* Ba2NiHg (R3m): LDA density of electronic states g(E) within roughly 0.2 eV on either side of the Fermi level 0.842 states/eV per atom, mean carrier speed at the Fermi energy 3.162 10⁵ m/s
* titanium iridium silicide Ti2IrSi2 (Immm): PBEsol (remark: doubtful: the average over energy may be far from the value at the Fermi level itself, and can even change the other way) density of electronic states g(E) within roughly 0.4 eV on either side of the Fermi level 0.727 states/eV per atom